First-principles data

Ru at the Σ11 (113)[1-10] symmetric tilt grain boundary of fcc Rh, on a Rh site at a distance of 1.3 Å from the grain boundary plane, 1 solute atom per 0.84 nm² of boundary by r2SCAN (remark: this method missed its lab check) → segregation energy relative to a substitutional site in bulk Rh (negative = favorable segregation) 0.01 eV
Al at the coincidence interface of Rh(111) with Al-terminated α-Al2O3(0001), one solute atom per 0.75 nm², matched at 3:1 surface cells, rotated by 30°, Al2O3 strained by -2.2% and -2.2% by r2SCAN (remark: not checked against measurements; an idealized interface, with no sites tried inside the Al2O3; the cell's two interfaces act on each other across the thin layer; the host has moments that may be an artifact) → segregation energy at the most stable site, relative to a substitutional site in bulk Rh (negative = favorable segregation) -0.39 eV
Cl at the coincidence interface of Rh(111) with N-terminated wurtzite AlN(000-1), one solute atom per 0.75 nm², matched at 4:3 surface cells, rotated by 30°, AlN strained by -0.1% and -0.1% by RPBE (remark: not checked against measurements; an idealized interface, with no sites tried inside the AlN) → segregation energy at the most stable site, relative to a substitutional site in bulk Rh (negative = favorable segregation) -1.55 eV
interfacial Al in the Rh(111)/SiO2(0001) coincidence interface (crystalline SiO2, α-quartz structure, O-terminated), area per solute 0.81 nm², supercell with 13:4 surface cells, rotation angle 13.9°, in-plane strains in SiO2 of -1.5% and -1.5% by PBEsol (remark: not checked against measurements; an idealized interface, with no sites tried inside the SiO2; a lower, rearranged form isn't counted) → segregation energy at the most stable site, relative to a substitutional site in bulk Rh (negative = favorable segregation) -1.52 eV
Mn at the coincidence interface of Rh(111) with Ti-terminated TiN(111), substituting on the most open Rh site, one solute atom per 1.00 nm², matched at 16:13 surface cells, rotated by 13.9°, TiN strained by -0.4% and -0.4% by r2SCAN (remark: not checked against measurements; an idealized interface, with no sites tried inside the TiN) → segregation energy relative to a substitutional site in bulk Rh (negative = favorable segregation) 0.72 eV
Mo at the coincidence interface of Rh(111) with β-Si3N4(0001), one solute atom per 1.56 nm², matched at 25:3 surface cells, rotated by 30°, Si3N4 strained by 2% and 2% by RPBE (remark: not checked against measurements; an idealized interface, with no sites tried inside the Si3N4) → segregation energy at the most stable site, relative to a substitutional site in bulk Rh (negative = favorable segregation) -0.23 eV